Computed values

O-site vacancy in 5:1 In:Y amorphous oxide (cation atomic ratio) by HISS (remark: a learned potential made the glass; leaves out levels buried in the valence band; some of its traps are shallow in r2SCAN, and may ionise in a larger cell) -> standard deviation over sites of the filled Kohn-Sham defect level (charge 0) 0.35 eV
oxygen vacancy (V_O) in amorphous indium gallium zinc oxide with In:Ga:Zn = 5:1:3 by DD-PBE0 (remark: a learned potential made the glass; leaves out levels buried in the valence band; some of its traps are shallow in r2SCAN, and may ionise in a larger cell) -> standard deviation over sites of the filled Kohn-Sham defect level (charge 0) 0.32 eV